First-principles data

| formula | space group | method | energy of mixing from TaNiCu4 and TaNiCo4 in the F-43m structure [meV/atom] | Poisson's ratio (Hill average) | longitudinal speed of sound in a polycrystal [km/s] | transverse speed of sound in a polycrystal [km/s] | elastic Debye temperature [K] |
|---|---|---|---|---|---|---|---|
| TaNiCo3Cu | R3m | GGA-PBEsol | 34.53 | 0.307 | 5.723 | 3.020 | 443.6 |